Calculated properties

Task: estimate the PET-OMAD-S (machine-learned potential) result for Ba2PtAuAl4 (Amm2).
Answer: lowest zone-center optical phonon frequency (negative if imaginary) 57.30 cm^-1

Q: What does r²SCAN give for a thin film exposing the (010) face of Ca2Pt2Cd (approximately 9 Å thick, with Pd on the outermost Pt sites)?
A: The density of electronic states g(E) within roughly 0.2 eV on either side of the Fermi level is 0.374 states/eV per atom.

Task: estimate the r²SCAN result for a neutral Mo vacancy (next to 8 W) in W2Mo5 (I4/mmm) (35-atom cell).
Answer: density of electronic states g(E) within roughly 0.4 eV on either side of the Fermi level 0.559 states/eV per atom

Task: estimate the r²SCAN result for the (001) surface of Pb4Se3Te (P21/m) (10.1 Å film).
Answer: calculated energy band gap 1.23 eV

Q: What does PBEsol give for Ba2Sr2Au2O (I4/mmm) (remark: doubtful: the cell and its end members may not have kept one structure)?
A: The mixing energy relative to Ba4Au2O and Sr4Au2O in the I4/mmm structure is 64.73 meV/atom.

Q: What does vdW-DF3-opt1 give for LaRhPdIn2 (P4/nmm)?
A: The density of electronic states g(E) within roughly 0.2 eV on either side of the Fermi level is 0.674 states/eV per atom.

Task: estimate the optB88-vdW result for the (001) surface of Y2Pt6Al (C2/m) (6.0 Å film) (remark: doubtful: it includes the strain energy of another functional's geometry).
Answer: surface formation energy 1.08 J/m²

Task: estimate the PBEsol result for F replacing O (F_O) (site 2 of 4) in hexagonal SrAl2O4 (P6_3) (1 in every 24 substituted).
Answer: unit-cell edge length a 8.952 Å, c-axis lattice parameter 8.432 Å, mean dopant–neighbour distance over the 2 closest atoms 1.856 Å and ΔV/V (per-atom volumes) 1.630 %

Task: estimate the PBEsol result for CdHgZn2Te3Se (Pm).
Answer: shear sound speed (polycrystalline) 1.682 km/s and ΘD (elastic) 181.5 K

Q: What does PET-OMat-S (machine-learned potential) give for Sn replacing Ge (Sn_Ge) (site 2 of 3) in La2Pd3ZnGe4 (C222) (1 in every 12 substituted)?
A: The substitutional energy is 0.24 eV.

Q: What does HISS give for Rb replacing Ba (Rb_Ba) (site 1 of 2) in Ba4GaTaO8 (Cmmm) (doped with 12.5% rubidium)?
A: The calculated width of the largest electronic gap close to EF is 3.019 eV, the calculated gap between the highest occupied and lowest unoccupied levels is 2.577 eV, the total magnetic moment per cell is 1 μ_B and the largest single-site spin moment (m_max) is 0.833 μ_B.

Task: estimate the LDA result for the (001) facet of TiZnBi (I4/mmm) (13.7 Å thick film).
Answer: density of electronic states g(E) within roughly 0.2 eV on either side of the Fermi level 0.651 states/eV per atom

Q: What does PBEsol give for O replacing P (O_P) (next to 3 Hf and 3 Ti) in Hf3TiBi2P2 (P3m1) (doped with 25% oxygen)?
A: The density of electronic states g(E) within roughly 0.4 eV on either side of the Fermi level is 0.476 states/eV per atom.

Task: estimate the PBEsol result for Pd3Ni7 (C2/m).
Answer: longitudinal acoustic velocity (polycrystalline average) 5.739 km/s, shear sound speed (polycrystalline) 2.981 km/s and ΘD (elastic) 436.9 K

Task: estimate the MACE-MPA-0+D3(BJ) (machine-learned potential) result for Al2Ga3NP4 (C2).
Answer: modulus of rigidity (Hill average) 45.65 GPa, E_Hill 118.8 GPa, Γ-point frequency of the computational cell's topmost phonon branch 554.1 cm^-1, mixing energy relative to Al5NP4 and Ga5NP4 in the I-4 structure -16.71 meV/atom, Poisson's ratio νH in the Hill approximation 0.301 and estimated Vickers hardness (empirical correlation) 6.893 GPa

Task: estimate the HSE06 result for FeSn4 (P4/mcc) (remark: doubtful: it includes the strain energy of another functional's geometry).
Answer: ΔEf 0.35 eV per atom

Task: estimate the r2SCAN+D3(BJ)-ATM result for the (11-20) facet of Y3ScC2Se2 (P3m1) (9.1 Å thick film).
Answer: calculated min. direct gap 0.638 eV

Task: estimate the HISS result for the (100) facet of Ir2CuO6 (P4_2/mnm) (8.9 Å thick film) (remark: doubtful: it includes the strain energy of another functional's geometry).
Answer: surface formation energy 1.72 J/m²

Q: What does r2SCAN+rVV10 give for AuSb2S2 (P-1)?
A: The density of electronic states g(E) within roughly 0.4 eV on either side of the Fermi level is 0.196 states/eV per atom.

Q: What does PBEsol give for a neutral Ti-on-Ta antisite in Ti2Ta2Co (I4/mmm) (25-atom cell, from the pure elements)?
A: The ΔEf is -0.04 eV.

Task: estimate the r²SCAN result for vanadium replacing Mn (14-fold site) in Mn3Au4 (I4/mmm) (1 in every 15 substituted) (remark: not the ground state).
Answer: density of electronic states g(E) within roughly 0.4 eV on either side of the Fermi level 0.388 states/eV per atom, spin polarisation in the vicinity of the Fermi level -8.33 %, total magnetic moment per cell 62.43 μ_B and largest single-site spin moment (m_max) 4.267 μ_B

Q: What does r²SCAN give for Si substituting for As in Ca3AsP2 (P-62m) (1 in 6) (remark: doubtful)?
A: The total magnetic moment per cell is 0.500 μ_B and the largest single-site spin moment (m_max) is 0.097 μ_B.

Task: estimate the HSE12 result for the (110) facet of Zr5In3 (Fmmm) (10.2 Å thick film).
Answer: density of electronic states g(E) within roughly 0.2 eV on either side of the Fermi level 0.752 states/eV per atom

Task: estimate the PBEsol result for a thin film exposing the (001) face of LiYbO2 (film thickness ~7 Å) (remark: 4f levels left out).
Answer: E_vac − E_VBM 4.59 eV